First-principles data

Task: estimate the HISS result for the (11-20) surface plane of trigonal MgZn2N2 (space group P-3m1) (8.3 Å film).
Answer: conduction band minimum below the vacuum level 3.69 eV

Task: estimate the r²SCAN result for the (100) surface plane of orthorhombic Hg3SSe2 (space group Cmc21) (19.2 Å film).
Answer: conduction band minimum below the vacuum level 5.17 eV

Q: What does HSE06 give for the (100) surface plane of monoclinic SrAgTaS4 (space group P21/m) (11.8 Å film)?
A: The conduction band minimum below the vacuum level is 3.85 eV.

Q: What does HSE12 give for the (010) surface of Cu2TeSe3 (space group Cc) (11.4 Å film)?
A: The conduction band minimum below the vacuum level is 4.31 eV.